DFT results

With r²SCAN, we obtain for SiO2 (space group P3121) (α-quartz structure, in tension along [10-10], other stresses relaxed) (remark: past the peak, where the crystal may have given way) a transverse strain (perpendicular to the load and to [-12-10], at 45% tensile strain) of -21.1 %.

Calculations on substitutional Sn on the P site in zinc-blende GaP with r²SCAN yield a distance from the Sn atom to its nearest neighbour, Ga (charge 0) of 2.50 Å and a displacement of the Sn atom from the lattice site (charge 0) of 0.03 Å.

With DD-r2SCAN, we obtain for substitutional Mo on the Si site in 4H-SiC (at the k site of Si, total magnetic moment 2 μ_B for q = 0 and 3 μ_B for q = -1) (remark: the spin is unsure; such values missed their lab check) a vertical photoionization energy (electron release from charge -1) of 0.59 eV and a vertical emission energy if radiative (hole capture at charge -1) of 2.91 eV.

With r2SCAN with HSE06 band edges, we obtain for Si on N's site in wurtzite InN (space group P63mc) (with chemical potentials relative to the elements of -2.71 eV for Si and -0.2 eV for N) (remark: an unsure finite-size correction; not checked against measurements) a formation energy with Fermi level at valence band top (charge +5) of 1.75 eV, a formation energy with Fermi level at valence band top (charge +4) of 1.66 eV and a formation energy with Fermi level in mid gap of 3.02 eV.

Calculations on an ordered monolayer of the carboxylic acid C12H24O3 (R-COOH → RCOO* + H*, R = 11-hydroxyundecyl, H* on a surface anion) on bare monoclinic WO3(001) (1.84 molecules per nm², 1 per cell) with BEEF-vdW on rev-vdW-DF2 geometries (remark: not checked against measurements; protons moved, so the layer isn't quite the equation's product) yield a reaction energy per molecule (from the uncoated surface and the gas, negative if favourable) of -1.60 eV.

Calculations on a Zn atom (bonded to 3 O; to 4 O without the defect; 3.29 Å from the defect) at interstitial H (charge -1; as H on metal; nearest metals In at 1.9 Å, In at 2.1 Å, Ga at 3.1 Å, Zn at 3.3 Å and Zn at 3.5 Å) in low-density non-crystalline InGaZnO4 (mass density 5.24 g/cm³) with HSE06 on r2SCAN geometries (remark: such values missed their lab check; a learned potential made the glass; usually not the lowest form at this charge) yield a quadrupole coupling C_Q of ⁶⁷Zn of 47.2 MHz.

Calculations on the gas-phase reaction TiEt(OMe)3 → Ti(OMe)3 + Et with PBE0-D3(BJ) yield a bond dissociation enthalpy at 298 K of 212.2 kJ/mol and a reaction entropy at 298 K and 1 bar of 213 J/(mol K).

With r2SCAN-D4//ωB97X-D3(BJ), we obtain for the gas-phase dissociative electron attachment e⁻ + WOCl4(NCMe) → WOCl3(NCMe) + Cl⁻ (NCMe: acetonitrile) (remark: not checked against measurements) a thermochemical threshold energy at 0 K of -0.84 eV.

Calculations on an individual ruthenium atom adsorbed on Ta(110) with 1/4 ML of ruthenium embedded in the first atomic layer with r2SCAN+rVV10 (remark: not checked against measurements; the added element's arrangement is assumed) yield a hopping diffusion barrier in the easiest direction of 0.794 eV and a barrier for exchange with a surface atom of 0.748 eV.

With binary-encounter-Bethe (BEB) theory on Hartree-Fock orbitals with an ωB97M-V threshold, we obtain for gaseous Zn(iBu) (name: isobutylzinc) (remark: not checked against measurements) a peak total electron-impact ionization cross section of 14.1 Å² and an electron energy at the peak of the ionization cross section of 72 eV.

Calculations on a Ga atom (bonded to 4 O; to 5 O without the defect; 2.12 Å from the defect) at an O vacancy (charge 0; the missing O was bonded to 4 Ga; nearest metals Ga at 1.4 Å, Ga at 2.0 Å, Ga at 2.1 Å, Ga at 2.2 Å and Ga at 3.4 Å) in a-Ga2O3 with LAK on r2SCAN geometries (remark: such values missed their lab check; a learned potential made the glass) yield a quadrupole coupling C_Q of ⁷¹Ga of -17.6 MHz.

Calculations on the reaction CoH(PF2)(PF3)2* → Co(PF2)(PF3)2* + H* on Al/Co-terminated CoAl(110) with optB88-vdW//rev-vdW-DF2 (remark: this method puts whole depositions too far uphill; the program warned about an electronic state) yield a reaction energy (each species adsorbed separately) of -0.19 eV.

Calculations on a Ga atom (bonded to 4 O; 3.07 Å from the defect) at interstitial H (charge -1; as a hydroxyl; nearest metals Zn at 2.3 Å, In at 2.5 Å, In at 2.8 Å, Zn at 2.8 Å and Ga at 3.1 Å) in amorphous In-Ga-Zn oxide (In:Ga:Zn = 1:1:2) with HSE06 on r2SCAN geometries (remark: such values missed their lab check; a learned potential made the glass; it may ionize in a larger cell; metals trap two of the electrons, and in HSE06 such forms are almost never as stable as charge +1; includes a lasting rearrangement of the glass; the sign means little, as η is near 1) yield a quadrupole coupling C_Q of ⁷¹Ga of 10.0 MHz.

With RPBE//r2SCAN+rVV10, we obtain for the reaction Cl(g) → Cl(surface) on initially bare NiAl(110), after adsorbing 1.1 Cl per nm² (0.92 nm² cell) (remark: r2SCAN+rVV10 missed its lab check) a mean reaction energy (from zero up to this coverage) of -2.70 eV.

With r2SCAN ΔSCF on r2SCAN+rVV10 geometries, we obtain for an N atom (bonded to 2 C and Hf, and to Ti of the surface; N-C 1.47 Å, N-Hf 2.16 Å, N-surface Ti 2.29 Å) of intact adsorbed HfCp(NMe2)3 on bare TiN(100) (coverage 0.86 per nm²) (remark: not checked against measurements) an initial-state part of the N 1s shift (relative to N bonded to 2 C and Hf in gaseous HfCp(NMe2)3, after adding the adsorbate-free surface's work function) of 1.23 eV.

With ωB97M-V//ωB97X-D3(BJ), we obtain for the gas-phase ion-pair formation e⁻ + InF3(PMe3) → InF2(PMe3)⁺ + F⁻ + e⁻ (remark: not checked against measurements) a thermochemical threshold energy at 0 K of 8.09 eV.

With GGA-PBEsol, we obtain for substitutional Al in face-centered cubic Ag (remark: this method missed its lab check) a relaxation volume of -1.4 Å³, a slope of the formation energy with tensile biaxial strain in the (111) plane of 11 meV/% and a slope of the formation energy with tensile strain under uniaxial stress along [100] of 2 meV/%.

Calculations on In4RhCa (space group Pmma, #51) (r2SCAN-relaxed structure, b < c < a) with r²SCAN yield a mean Fermi velocity of 8.06 ×10⁵ m/s.

With HSE06-D3//r2SCAN+rVV10, we obtain for Te(SiMe3)2 adsorbed on hydroxylated α-Al2O3(0001), with 15.3 bridging OH per nm² (associative (non-dissociative) adsorption at 0.73 nm⁻²) (remark: not checked against measurements) an adsorption energy (negative if bound) of -1.13 eV.

With r²SCAN, we obtain for an O atom (bonded to 3 In at 2.12 to 2.19 Å) in amorphous In2O3 (defect-free, quenched sample 1) (remark: such values missed their lab check; a learned potential made the glass) a quadrupole coupling C_Q of ¹⁷O of 4.30 MHz and a field-gradient asymmetry η of 0.41.

Calculations on non-crystalline In–Ga–Zn oxide with [In]:[Ga]:[Zn] = 2:2:1 (quenched sample no. 8, free of defects) with LAK ΔSCF on r2SCAN geometries (remark: such values missed their lab check; a learned potential made the glass) yield a change in the mean binding-energy difference O 1s less In 3d (relative to crystalline In2O3) of 0.12 eV, a change in the mean binding-energy difference O 1s less Ga 2p (relative to crystalline β-Ga2O3) of -0.30 eV and a change in the mean binding-energy difference O 1s less Zn 2p (relative to crystalline ZnO) of -0.20 eV.

With HSE06-D3(BJ)//r2SCAN+rVV10, we obtain for the reaction Li* + NMe3(g) → Li(NMe3)* at a top Li atom (originally bonded to 5 F) on LiF(100) facet (1.18 nm² supercell) (remark: not checked against measurements) a reaction energy of the ligand's uptake of -0.69 eV.

Calculations on Ga4La3Cl (space group I4/mcm, #140) (r2SCAN lattice parameters and atomic positions) with r²SCAN yield a mean Fermi velocity of 4.71 ×10⁵ m/s.

Calculations on the reaction AlH(dmap)* → AlH* + dmap* on Cu(111) (dmap: 1-dimethylamino-2-propoxide) with optB88-vdW//rev-vdW-DF2 (remark: this method puts whole depositions too far uphill) yield a reaction energy (each species adsorbed separately) of 1.35 eV.